Calculated properties

| formula | symmetry | case | functional | remark | formation energy from the elements [eV atom⁻¹] | observed |
|---|---|---|---|---|---|---|
| GeZr3O8 | I4/mmm | - | GGA-PBE | - | -2.68 | - |
| Cu2NCl | C2 | - | GGA-PBEsol | - | 0.26 | - |
| Hg₃Se₂SnTe₂ | #47 | - | r²SCAN | - | -0.16 | - |
| InN₂Sc | #166 | - | GGA-PBE | doubtful: it includes the strain energy of another functional's geometry | -0.75 | - |
| CoNiRuSi₆ | #107 | - | GGA-PBE | - | -0.38 | - |
| Al₆WZr | #12 | - | GGA-PBEsol | - | -0.31 | - |
| PbTiO3 | Amm2 | - | GGA-PBEsol | doubtful: it includes the strain energy of another functional's geometry | -2.35 | PbTiO3 (macedonite, P4mm): formation enthalpy = -1198.7 kJ/mol (298.15 K) |
| Bi₂PbY | #123 | - | WC | - | -0.41 | - |
| AlGaN₂ | #156 | - | optB88-vdW | doubtful: it includes the strain energy of another functional's geometry | -1.14 | - |
| C₂NbSi | #46 | - | SCAN | doubtful: it includes the strain energy of another functional's geometry | 0.11 | - |
| GePb₂Se₃ | #164 | P3̄m1 ordering, 17% unlike pairs | GGA-PBEsol | - | -0.42 | - |
| PbSSeZn | #156 | - | LDA | - | -0.50 | - |
| trigonal GeSb₂Te₄ | - | - | rev-vdW-DF2 | - | -0.01 | formation enthalpy = -79.14 kJ/mol (layered tetradymite-like, 298 K, silver-saturated, extrapolated from 455-505 K, EMF of galvanic cells) |
| ZrTa | Pm-3m | - | PET-OMat-S (machine-learned potential) | - | 0.20 | - |
| AsAuLi₂ | #225 | - | PW91 | - | -0.51 | - |
| AsBGaN | #156 | - | PET-OMat-S (machine-learned potential) | doubtful: it includes the strain energy of another functional's geometry | -0.31 | - |
| CsH₂NaO₂ | #6 | - | GGA-PBE | doubtful: it includes the strain energy of another functional's geometry | -1.24 | - |
| HfSe₄Si₄Zr₃ | #107 | - | r²SCAN | - | -1.18 | - |
| BiClO | #62 | - | r2SCAN+D4 | doubtful: it includes the strain energy of another functional's geometry | -1.40 | BiClO (E0_1 type, P4/nmm): formation enthalpy = -365.3 kJ/mol (298 K) |
| Al₈N₅P₃ | #156 | - | GGA-PBE | - | -0.82 | - |
| CoCu₃ | #194 | - | GGA-PBEsol | - | 0.19 | - |
| GeNbSiW | #25 | - | r²SCAN | - | -0.08 | - |
| O₉Pb₃Ti₂Zr | #65 | - | GGA-PBE | doubtful: it includes the strain energy of another functional's geometry | -2.33 | - |
| CdPb₄SeTe₄ | #160 | - | GGA-PBE | - | -0.41 | - |